Calculated properties

* monoclinic InAsS2 (C2/m): GGA-PBEsol formation energy -0.3 eV/atom